Computed values

With r2SCAN, we obtain for the (11-1) surface of Ag3F8 (P21/c) (ending in half a plane of F over F, Ag, half a plane of F and F, from the bulk band edges) an electron affinity of 8.12 eV.
Calculations on a substitutional Ba impurity at the K site in K2ZrGe2O7 (C2/c) (in the growth that favours it most) with r2SCAN with HSE06 band edges yield a formation energy with Fermi level at valence band top (charge +1) of -3.40 eV and a formation energy with Fermi level at valence band top (charge -1) of 6.36 eV.
Calculations on a substitutional O impurity at the Sb site in protactinium rhodium antimonide (Pa3Rh3Sb4) (I-43d) (in the growth that favours it most) with r2SCAN with HSE06 band edges yield a formation energy with Fermi level at valence band top (charge +1) of 3.09 eV, a formation energy with Fermi level at valence band top (charge -1) of 3.96 eV, a formation energy with Fermi level at valence band top (charge -2) of 4.49 eV and a formation energy with Fermi level at valence band top (charge -3) of 5.49 eV.
Calculations on scheelite GdNbO4 (0 0 1) (top layer 2 O, then GdNb, from the bulk band edges) with HSE06 yield an electron affinity of 2.85 eV.